compound & space group & case & functional & remark & result & lab value \\
\hline
NbMo$_{5}$ & P2/m, no. 10 & (100) slab, 5.5 Å film & r²SCAN & - & work function 3.92 eV & - \\
Ti$_{4}$Ge$_{3}$Si$_{5}$ & C2, no. 5 & antimony incorporated on the germanium sublattice (site 2 of 3), 1 in 9 & PET-OMAD-S (machine-learned potential) & - & substitution energy 0.74 eV & - \\
BiSb$_{5}$Te$_{9}$ & Cm, no. 8 & 2D sheet, 2 layers & r2SCAN+D3(BJ)-ATM & - & ionization energy 4.94 eV & - \\
tantalum carbide & - & (11$\bar{2}$0)-oriented film, about 11 Å thick & DFT-LDA & - & density of states within about 0.2 eV of the Fermi level 0.603 states/eV per atom & - \\
CdTaVO$_{6}$ & Cm, no. 8 & (010) slab, 3.7 Å film & GGA-PBEsol & - & surface energy 0.69 J/m2 & - \\
Zr$_{2}$V$_{3}$Zn & R$\bar{3}$m, no. 166 & - & PET-OMat-S (machine-learned potential) & - & transverse speed of sound in a polycrystal 2.100 km/s; elastic Debye temperature 276.5 K & - \\
silver gallium oxide & P3m1, no. 156 & (11$\bar{2}$0) slab, 6.3 Å film & GGA-PBE & doubtful: it includes the strain energy of another functional's geometry & surface energy 0.09 J/m2 & - \\
gold & - & (001) slab, 4.1 Å film & revPBE & - & work function 5.09 eV & work function 5.47 eV (fcc, single crystal, (001) face) \\
zinc-blende SiGe & F$\bar{4}$3m, no. 216 & - & DFT-LDA & - & volume 20.6 Å³/atom & - \\
MgIn$_{2}$HfO$_{6}$ & P$\bar{3}$m1, no. 164 & - & r²SCAN & - & volume 12.7 Å³/atom & - \\
VTaNbC3 & Imm2 & (010) surface, 4.4 Å film & PET-OMat-S (machine-learned potential) & - & surface energy 1.34 J/m2 & - \\
MnP-type FeP & Pnma & neutral N interstitial, 32-atom cell, Fe-rich & GGA-PBEsol & - & formation energy 2.65 eV & - \\